C20H30N8O8 [P-1, triclinic]
functional: r2SCAN+rVV10
bulk modulus: 12 GPa

ScCoRu2C [P4/mmm]
functional: r2SCAN
bulk modulus: 223 GPa

Sc3Rh4 [R-3, rhombohedral]
functional: r2SCAN
bulk modulus: 158 GPa

Hg3CdSe4 [I-42m, tetragonal]
functional: r2SCAN+rVV10
bulk modulus: 51 GPa

C5H11F3N2 [P-1, triclinic]
functional: r2SCAN+rVV10
bulk modulus: 15 GPa

C6H5AsN2S2 [P-1, triclinic]
functional: r2SCAN+rVV10
bulk modulus: 12 GPa

As2Se3 [P-3m1]
functional: r2SCAN+rVV10
bulk modulus: 40 GPa
measured: As2Se3 (amorphous): bulk modulus = 14.37 GPa (298 K, adiabatic)

ZrBe5 [P6/mmm, hexagonal]
functional: r2SCAN
bulk modulus: 129 GPa

SrCa4Al5Sn [P-6m2]
functional: r2SCAN
bulk modulus: 43 GPa

Ti2AgSn [P4/mmm]
functional: r2SCAN
bulk modulus: 113 GPa

Y8Ge3Se4S [R-3m, rhombohedral]
functional: r2SCAN
bulk modulus: 76 GPa

CoMn5(PO4)6 [P1, triclinic]
functional: r2SCAN+U
bulk modulus: 138 GPa

ScNiRuIn [Pmmm]
functional: r2SCAN
bulk modulus: 151 GPa

CaAl2Si6O16 [P1, triclinic]
functional: r2SCAN
bulk modulus: 23 GPa

VNi7As2 [I4/mmm]
functional: r2SCAN
bulk modulus: 185 GPa

NaMnF4 [P21/c, monoclinic]
functional: r2SCAN+U
bulk modulus: 55 GPa

Sc10Sn3Bi3 [P-62m, hexagonal]
functional: r2SCAN
bulk modulus: 73 GPa

Ti4CN [P21/c, monoclinic]
functional: r2SCAN
bulk modulus: 205 GPa

ZnSe3O9 [Cc]
functional: r2SCAN
bulk modulus: 25 GPa

Ti5TaC5 [C2/m]
functional: r2SCAN
bulk modulus: 240 GPa

HfZr2Ir2PdAl3 [Amm2]
functional: r2SCAN
bulk modulus: 169 GPa

CsCdAsS3 [P21/c, monoclinic]
functional: r2SCAN+rVV10
bulk modulus: 18 GPa

BaSrPdO3 [Imm2]
functional: r2SCAN
bulk modulus: 102 GPa

Ca2PdCuN [P4/mmm, tetragonal]
functional: r2SCAN
bulk modulus: 81 GPa

Ca5Ni4 [C2/m, monoclinic]
functional: r2SCAN
bulk modulus: 39 GPa

InAlS2 [I4/mcm, tetragonal]
functional: r2SCAN
bulk modulus: 41 GPa

AgZnF5 [P-1, triclinic]
functional: r2SCAN
bulk modulus: 25 GPa

C11H11NO2 [P21, monoclinic]
functional: r2SCAN+rVV10
bulk modulus: 13 GPa

Ba2Sr4Bi3O2 [I4/mmm, tetragonal]
functional: r2SCAN+rVV10
bulk modulus: 38 GPa

Y3SnSe2 [Immm, orthorhombic]
functional: r2SCAN+rVV10
bulk modulus: 72 GPa

Ca2CuFeO3Se [P4/nmm, tetragonal]
functional: r2SCAN
bulk modulus: 103 GPa

C18H32N8O2 [P-1, triclinic]
functional: r2SCAN+rVV10
bulk modulus: 14 GPa